DFT results

Rh2NiZr in No. 47 was studied in PET-OMat-S (machine-learned potential), where its elastic Debye temperature equals 408.7 K.
PdSiTe in No. 29 was studied in PBEsol, where its elastic Debye temperature equals 325.9 K.
AlSc2Sb in No. 63 (on the lattice of Sc2SnSb) was studied in PBEsol, where its elastic Debye temperature equals 306.9 K.
CrTaTi in No. 74 was studied in PBEsol, where its elastic Debye temperature equals 337.3 K.
δ-SnAu in P63/mmc was studied in PBEsol, where its elastic Debye temperature equals 168.6 K.
When Al (phase not stated) is measured, the Debye temperature is 405 K (78 to 293 K, diffraction, x-ray Debye-Waller factor). Within PBEsol, hcp Al in No. 194 is found to have an elastic Debye temperature of 385.3 K.
GaAuSc in No. 187 was studied in PBEsol, where its elastic Debye temperature equals 302.3 K.
Within r²SCAN, Cd2GeSe4 in I-42m is found to have an elastic Debye temperature of 176.5 K.
SnLa2BaO6 in No. 148 was studied in PBEsol, where its elastic Debye temperature equals 327.6 K.
Ga2In2PAsSb2 in No. 38 was studied in MACE-MPA-0 (machine-learned potential), where its elastic Debye temperature equals 227.4 K.
Within PBEsol, CsRb3P2F10 in Pmm2 is found to have an elastic Debye temperature of 181.5 K.
Within SevenNet-l3i5 (machine-learned potential), ScY3S4 in No. 221 is found to have an elastic Debye temperature of 320.4 K.
Within PET-MAD-S 1.6 (machine-learned potential), Al5Ga3Sb4As4 in Cm is found to have an elastic Debye temperature of 298.1 K.
LaYSbBi in No. 160 was studied in PBEsol, where its elastic Debye temperature equals 217.5 K.
V2HfN3 in No. 11 (on the lattice of HfTi2N3) was studied in PBEsol, where its elastic Debye temperature equals 505.1 K.
SnNi3 in No. 139 was studied in PBEsol, where its elastic Debye temperature equals 384.4 K.
Within PET-OMAD-S (machine-learned potential), PtPdSi in F-43m is found to have an elastic Debye temperature of 250.1 K.
Sn3Mg2O8 in No. 12 (on the lattice of Mg2Ru3O8) was studied in r²SCAN, where its elastic Debye temperature equals 366.4 K.
GaPt4Y4 in No. 12 was studied in PBEsol, where its elastic Debye temperature equals 199.2 K.
Within r²SCAN, WNb2SiGe5 in No. 5 is found to have an elastic Debye temperature of 494.8 K.
Ni2PdPtCr4 in No. 65 (at 10 GPa) was studied in r²SCAN, where its elastic Debye temperature equals 487.9 K.
LiHg2AlSe4 in I-4 was studied in HSE12+SOC, where its elastic Debye temperature equals 199.8 K.
Ge3Se in No. 63 was studied in PBEsol, where its elastic Debye temperature equals 246.8 K.
Within PET-OMAD-S+D3(BJ) (machine-learned potential), Al5GaP4As2 in No. 8 is found to have an elastic Debye temperature of 422.0 K.
Within r²SCAN, GaAlK2S4 in No. 5 is found to have an elastic Debye temperature of 191.6 K.
V2CaBaO7 in No. 5 was studied in PBEsol, where its elastic Debye temperature equals 321.1 K.
ScYCs2O4 in No. 164 was studied in r²SCAN, where its elastic Debye temperature equals 376.1 K.
Within SevenNet-l3i5 (machine-learned potential), Al3NiPt2Zr2Hf in No. 46 is found to have an elastic Debye temperature of 200.7 K.
Ta3Hf2V3C8 in No. 10 was studied in r²SCAN, where its elastic Debye temperature equals 659.8 K.
BiCuCa in No. 216 was studied in PET-OMat-S (machine-learned potential), where its elastic Debye temperature equals 225.1 K.
PdCs2O2 in No. 71 was studied in BEEF-vdW, where its elastic Debye temperature equals 208.3 K.
Within PBEsol, La6Sb3PSe2 in No. 12 (on the lattice of La6As3PSe2) is found to have an elastic Debye temperature of 269.1 K.